DFT results

r²SCAN+rVV10 gives SiMe3(OEt) adsorbed on hydroxylated anatase TiO2(001), with 4.7 terminal OH per nm² (non-dissociative adsorption, θ = 0.78 nm⁻²) (remark: not checked against measurements; the real surface's reconstruction is left out) an adsorption energy, defined as E(adsorbate/surface) − E(surface) − E(free adsorbate) of -0.93 eV.

HISS + one-dimensional multiphonon theory with HSE06 coupling gives a N-site vacancy complexed with a Ca-for-Ga substitution in wurtzite gallium(III) nitride in P6₃mc (μ_tot(q = +1) = 1 μB, μ_tot(q = 0) = 0 μB) (remark: other routes probably dominate; such values missed their lab check badly, and real capture can be far faster) a σn (direct multiphonon, 300 K, q = +1) of 1.5e-20 cm².